With BEEF-vdW on rev-vdW-DF2 geometries, we obtain for an ordered monolayer of the carboxylic acid C13H23F3O2 (R-COOH → RCOO* + H*, R = 12,12,12-trifluorododecyl, H* on a surface anion) on bare rutile TiO₂(110) (remark: not checked against measurements; sensitive to the slab's thickness; a small difference, which magnifies errors; at one density or more, not every molecule is bonded to the surface; at one density or more, protons moved, so the layer isn't quite the equation's product) a grafting energy per additional molecule between grafting densities of 3.49 and 3.92 nm⁻² (negative = favourable) of -1.7 eV.

With r2SCAN+rVV10 on rev-vdW-DF2 geometries, we obtain for an ordered monolayer of the phosphonic acid C18H39O3P (R-PO(OH)2 → RPO3H* + H*, R = octadecyl, H* on a surface anion) on bare AlN(10-10) (remark: not checked against measurements; a small difference, which magnifies errors; at one density or more, protons moved, so the layer isn't quite the equation's product; at one density or more, the molecules pull a cation off the surface, and may etch it) a grafting energy per additional molecule between grafting densities of 3.24 and 4.32 nm⁻² (negative = favourable) of -5.3 eV.